Simulation summary

[PBEsol] ScRe6Ge6 (space group P6/mmm), on the lattice of ScMn6Ge6: computed band gap = 0.0 eV
[PBE] Nb3FeAl2C (space group Fd-3m): largest spin moment on one atom = 0.000 μB
[PBEsol] γ-Nb4N3 (space group I4/mmm): lattice constant a = 4.352 Å, lattice constant c = 8.570 Å, density = 8.462 g/cm³, mean distance to the nearest neighbour = 2.152 Å [expt.: a = 4.386, c = 8.683 Å (γ); NbN0.75 (alloy, γ, I4/mmm): density 8.32 g/cm³ (pycnometric)]
[PBE0@PBE] CaGa2As2 (space group P21/c): computed band gap = 2.1 eV
[CHGNet 0.3.0 (machine-learned potential)] ordered Cd0.5Zn0.5Te (space group P3m1), +1.5% biaxial strain in the (0001) plane: energy relative to the unstrained cell = 1.351 meV/atom, mean in-plane stress, positive in tension = 0.427 GPa
[PBE+D3] ordered Mg0.5Hg0.5Br2 (space group P-4m2): volume = 33 Å³ per atom
[PET-OMat-S (machine-learned potential)] NiFe (space group P4/nmm), -1% biaxial strain in the (110) plane: energy relative to the unstrained cell = 0.760 meV/atom, mean in-plane stress, positive in tension = -1.143 GPa
[optB86b-vdW] TiSi (titanium monosilicide) (space group Cmmm), +1% biaxial strain in the (010) plane (remark: without LO-TO splitting): top optical phonon = 349 cm⁻¹